According to r²SCAN, tetragonal FeSi<sub>2</sub> (iron disilicide) (space group P4/mmm) has a density of states within about 0.4 eV of the Fermi level of 0.383 states/eV per atom.
According to vdW-DF3-opt1, a neutral Ag vacancy defect in tetragonal SnAg<sub>2</sub>Au<sub>9</sub> (space group P4/mmm) (cell size N<sub>atoms</sub> = 24) has a density of states within about 0.4 eV of the Fermi level of 0.361 states/eV per atom.
According to r2SCAN+rVV10, a neutral Co-on-Si antisite defect (next to 5 Co, 2 Fe and 6 Si) in rhombohedral Co<sub>3</sub>FeSi<sub>4</sub> (space group R3) (cell size N<sub>atoms</sub> = 32) has a density of states within about 0.4 eV of the Fermi level of 0.403 states/eV per atom, a spin polarisation near the Fermi level of -35.77 %, a net spin moment of the cell of 11.62 μB and a largest spin moment on one atom of 1.825 μB.
At the MS-PBEl level, cubic Ag<sub>5</sub>Sc (space group F-43m) shows a density of states within about 0.4 eV of the Fermi level of 0.547 states/eV per atom.